F interstitial located at the Sigma 11 (113)[11̄0] symmetric tilt boundary in fluorite NiSi₂, solute in its most stable interstitial site, area per solute 0.72 nm²
functional: r2SCAN
remark: not checked against measurements
segregation energy from an interstitial site in bulk NiSi2 (negative if bound): -2.48 eV